Simulation summary

| crystal | symmetry | method | overall share of the valence edge's spins on one axis in r2SCAN [%] | spin splitting at the conduction edge in r2SCAN [meV] | linear coefficient of the conduction edge's spin splitting in r2SCAN [eV Å] | share of Rashba's pattern in the conduction edge's spins in r2SCAN [%] | valley splitting of the valence edge in r2SCAN [meV] |
|---|---|---|---|---|---|---|---|
| cadmium gallium selenide | R3 | r2SCAN with spin-orbit coupling | 50 | 0.000 | 0.05 | 0.00 | 0.000 |